Computed values

At the rev-vdW-DF2 level, a free-standing 2D crystal of As2Se3 (C2/m, No. 12) (layer count 1) shows a ΔHf of -0.04 eV/atom.
According to DFT-LDA, a neutral Zr vacancy (next to 2 C and 4 N) in Hf6Zr2CN7 (Pmmm) (32-atom cell, from the pure elements) (remark: doubtful: it includes the strain energy of another functional's geometry) has a formation enthalpy of 4.86 eV.
At the vdW-DF-C09 level, Ni substituting for Ag in AgCu2PS4 (Pmn21) (1 in 4) (remark: doubtful) shows a theoretical width of the largest electronic gap close to EF of 0.994 eV.
According to r2SCAN+SOC, a lead atom occupying an aluminum lattice site in AlIn2BP4 (Amm2, No. 38) (1/4 substitution) has a theoretical E_LUMO − E_HOMO of 0.000 eV.
According to SG4, VTi2C2 (C2/m, No. 12) has a D(E) averaged from about 0.4 eV below to about 0.4 eV above EF of 0.567 states/eV per atom.
According to DFT (PBEsol), Y8FeGa2 (C2/m) has a bulk modulus of 55 GPa.
At the MS1 level, the (110) surface of RbIO3 (Pmn21) (10.9 Å film) shows a valence band maximum below the vacuum level of 5.80 eV.
At the DFT-LDA level, a neutral chlorine interstitial in Bi2MnMgS4Cl2 (C2/m, No. 12) (supercell size: 30 atoms) (remark: not the ground state) shows a theoretical width of the largest electronic gap close to EF of 0.297 eV and a theoretical E_LUMO − E_HOMO of 0.000 eV.
At the r2SCAN+D3(BJ)-ATM level, the (110) surface of Ta4Ru3Al (P4/mmm) (10.6 Å film) shows a D(E) averaged from about 0.2 eV below to about 0.2 eV above EF of 0.518 states/eV per atom.
According to HSEsol, a free-standing 2D crystal of TiP2O6F2 (P-3, No. 147) (layer count 1) has a valence band maximum below the vacuum level of 9.69 eV.
According to r2SCAN meta-GGA, a vanadium atom occupying a titanium lattice site in L12 Al3Ti (Pm-3m, No. 221) (1/8 substitution) has a D(E) averaged from about 0.4 eV below to about 0.4 eV above EF of 0.542 states/eV per atom.
At the DFT (PBEsol) level, Gd substituting for Cd in zinc-blende CdS (F-43m) (1 in 16) shows an energy of substitution of -1.97 eV.